1. HfNbC2 in R-3m, O_i⁰, 28-atom cell, from the pure elements: LDA (remark: doubtful: it includes the strain energy of another functional's geometry) E_form 0.23 eV
2. HfOs in R-3m, Hf_Os⁰, under +2% of biaxial strain in the (111) plane, 32-atom cell, Hf-rich: PBE E_form 1.04 eV
3. MoCrC2 in P-3m1, Mo_Cr⁰, 36-atom cell, from the pure elements: PBEsol E_form 0.22 eV
4. orthorhombic palladium diselenide, Li_i⁰, 24-atom cell, Se-rich: rVV10 E_form -0.23 eV
5. CdTe in P3m1, neutral Cd-on-Te antisite, 36-atom cell, Cd-rich: PET-OMat-S (machine-learned potential) E_form 1.78 eV
6. Ta2WMoS8 in Pmm2, V_Ta⁰ (site 1 of 2), 24-atom cell, from the pure elements: r²SCAN+D3(BJ) E_form 6.62 eV
7. α-quartz germania, V_Ge⁰, 27-atom cell, O-rich: r²SCAN+D3(BJ)-ATM E_form 6.80 eV
8. magnesium sulphide in P63mc, V_Mg⁰ (site 1 of 4), 48-atom cell, Mg-rich: revPBE (remark: doubtful: it includes the strain energy of another functional's geometry) E_form 5.92 eV
9. Na2CdPb in F-43m, neutral Pb-on-Cd antisite, 32-atom cell, from the pure elements: PET-MAD-S 1.6 (machine-learned potential) E_form 0.27 eV
10. zirconium silicon sulfide in P4/nmm, V_S⁰, 24-atom cell, from the pure elements: PET-OMat-S (machine-learned potential) E_form 3.41 eV
11. WMoS2Se2 in P-6m2, neutral Mo-on-W antisite, 24-atom cell, from the pure elements: LDA (remark: doubtful: it includes the strain energy of another functional's geometry) E_form -0.49 eV
12. L12 MnNi3 in Pm-3m, C_i⁰, 32-atom cell, Ni-rich: PET-OMat-S (machine-learned potential) E_form 0.17 eV